Simulation summary

When a (001)-oriented CrB-type BNb surface [Cmcm, no. 63] is calculated with r2SCAN, the surface energy is 3.3 J/m2.

When Ca3InLi [Cmcm, no. 63] is calculated with r2SCAN, the formation energy is -0.3 eV/atom.

When the (20-1) surface of Tb5AsSe5 [C2/m] is calculated with r2SCAN, the surface energy is 0.6 J/m2.

When BeTe [F-43m] is calculated with HSE06, the calculated least direct gap is 4.49 eV. Measurements on it find a smallest direct gap of 4.1 eV (298 K).

When a (310)-oriented AgCdInS3 surface [C222_1, no. 20] is calculated with r2SCAN, the surface energy is 0.5 J/m2.

We ran r2SCAN+rVV10 on AsHoOZn [P4/nmm, no. 129] (remark: 4f moments left out) and found that its net magnetic moment is 0.0 μB/atom.

We ran a calculation of effective masses (r2SCAN on HSE06's structure, without spin-orbit coupling) on Al2InN3 [Cmc2_1, no. 36] and found that its mean hole mass is 1.57 mₑ, its hole mass in the lightest direction is 0.83 mₑ, its hole mass in the heaviest direction is 2.92 mₑ, its density-of-states mass of the holes is 2.00 mₑ, its holes' distance to the next band at their edge is 0.07 eV and its holes' least distance to the next band, among the states near their edge is 0.00 eV.

We ran r2SCAN on C2N3Sc8 [C2/m, no. 12] and found that its net magnetic moment is 0.0 μB/atom.

We ran HSE06 on ordered Cd0.125Zn0.875Se [F-43m, no. 216] and found that its calculated band gap with spin-orbit coupling is 2.01 eV, its density is 5.23 g/cm³ and its energy above competing phases is 11 meV/atom.

When Ba3Hf2O7 [I4/mmm] is calculated with Boltzmann equation in r2SCAN, the share of the lattice thermal conductivity that is tunnelling between modes at 300 K by the Boltzmann equation in r2SCAN is 9.00 %, the ratio of the best direction's lattice thermal conductivity to the worst's at 300 K by the Boltzmann equation in r2SCAN is 1.90, the lattice thermal conductivity in its worst direction at 300 K by the Boltzmann equation in r2SCAN is 2.70 W/(m K), the mean width of the phonons, as a share of their frequency, at 300 K by the Boltzmann equation in r2SCAN is 2.79 % and the mean lattice thermal conductivity at 300 K by the Boltzmann equation in r2SCAN is 4.31 W/(m K).

We ran DD-RSH-CAM with spin-orbit coupling on CdZn2S3 [Cmc21] and found that its calculated band gap is 3.6 eV.

When InSnBr3 [R3c] is calculated with HSE06, the least vertical distance from the electrons' band to the next, near its edge, in HSE06, up to 5 eV is 0.27 eV.

When Bi4O15SrTi4 [Cmc2_1, no. 36] is calculated with HSE06, the calculated least direct gap is 4.15 eV and the calculated band gap with spin-orbit coupling is 3.69 eV.

When V7W [Im-3m, no. 229] is calculated with r2SCAN, for the best-conducting or the mean polarisation (remark: above a zero of ε1 at 1.57 eV that is too damped to count), the energy of the lowest plasmon for the best-conducting or the mean polarisation is 10.66 eV.

We ran HSE06 with independent particles, at long wavelengths on cubic double perovskite Ba2O6WZn (wavelength: 589) and found that its long-wave refractive index by independent particles on HSE06's bands is 2.09 and its long-wave birefringence by independent particles on HSE06's bands is 0.000.

We ran r2SCAN on NOTi2 [P4/mmm, no. 123] (remark: the magnetic order is undecided) and found that its largest atomic moment is 0.33 μB, its magnetisation is 0.00 T, its size of the spin polarisation at Fermi level is 0.00 % and its lead of parallel spins over the best other order is -2 meV per magnetic atom.

When a (110)-oriented ordered Cu3Ta0.5Nb0.5Te4 surface [P-4m2, no. 115] is calculated with r2SCAN+rVV10, the ionization energy is 4.5 eV.

When Ir2PY [I4_1/amd, no. 141] is calculated with r2SCAN, the density is 12.14 g/cm³, the energy above competing phases is -9 meV/atom, the cohesive energy is 6.53 eV/atom and the states at Fermi level is 0.44 per eV per atom.

When Lu6O12W [R-3, no. 148] is calculated with r2SCAN+rVV10, the largest acousto-optic figure of merit for longitudinal sound is 1.28 10⁻¹⁵ s³/kg, the largest Brillouin figure n⁷p²/ρv is 75.0 10⁻⁹ m² s/kg, the change of the mean refractive index with pressure is 2.13 10⁻³ per GPa and the largest stress-optic coefficient is 5.71 per TPa.

When a (10-3)-oriented Te3Ti surface [P2_1/m, no. 11] is calculated with r2SCAN+rVV10 (remark: perhaps lowered by a distortion), the surface energy is 0.3 J/m2.

When Li2SnTe4Zn [I-42m, no. 121] is calculated with r2SCAN, the lattice thermal conductivity along a at 300 K by the Boltzmann equation in r2SCAN is 8.01 W/(m K), the lattice thermal conductivity along b at 300 K by the Boltzmann equation in r2SCAN is 8.01 W/(m K), the lattice thermal conductivity along c at 300 K by the Boltzmann equation in r2SCAN is 3.75 W/(m K), the free path beyond which half of the heat is carried at 300 K by the Boltzmann equation in r2SCAN is 75.3 nm, the mean lattice thermal conductivity with one isotope of each element at 300 K by the Boltzmann equation in r2SCAN is 6.81 W/(m K) and the share of the heat-carrying phonons' scattering that is by four-phonon collisions at 300 K by the Boltzmann equation in r2SCAN is 20.6 %.

When liberite (BeLi2O4Si) is calculated with HSE06, the static dielectric constant is 6.

We ran r2SCAN on CuMg2InS4 [Pmn21] and found that its calculated band gap is 1.5 eV.

When InSn3Y2 [Amm2, no. 38] is calculated with r2SCAN, the volume is 26 Å³/atom.

We ran r2SCAN on CoGa2Ni [P4/mmm, no. 123] and found that its largest atomic moment is 0.90 μB, its magnetisation is 0.21 T, its size of the spin polarisation at Fermi level is 7 % and its lead of parallel spins over the best other order is 23 meV per magnetic atom.

We ran r2SCAN on CsIn5S8 [C2/m, no. 12] and found that its density is 4.68 g/cm³, its energy above competing phases is 1 meV/atom and its cohesive energy is 3.49 eV/atom.

We ran r2SCAN on RbCuHfTe3 [P21/m] and found that its lattice thermal conductivity in its best direction at 300 K by the Boltzmann equation in r2SCAN is 0.75 W/(m K).

When BSn3Zr5 [P6_3/mcm, no. 193] is calculated with r2SCAN, intrinsic part, bands filled at 300 K, the spin Hall conductivity in r2SCAN with the spin along its own flow is 155 ħ/e S/cm and the spin Hall conductivity in r2SCAN is -111 ħ/e S/cm.

We ran HSE06 on O6Sn2Ti [P4_2/mnm, no. 136] and found that its calculated least direct gap is 3.54 eV.

We ran r2SCAN on ordered Sc0.25Al0.75N [Pmn2_1, no. 31] and found that its net magnetic moment is 0.0 μB/atom.

When Co2InY6 [Immm, no. 71] is calculated with Meep, on r2SCAN, the wire-grid extinction ratio at 365 nm is 24.3 dB and the wire-grid transmittance at 365 nm is 66 %.

When BaIn2Sb4 [Pnma] is calculated with r2SCAN+rVV10 with independent particles and HSE06's gap, at long wavelengths, the long-wave birefringence by independent particles is 0.952 and the long-wave refractive index by independent particles is 4.48.